crystal; space group; functional; formation enthalpy [eV per atom]
tetragonal ordered TaIn₀.₅Al₀.₅; I4̄m2; mBEEF; 0.06
cubic Ti₃Ge; Pm3̄n; LDA; -0.49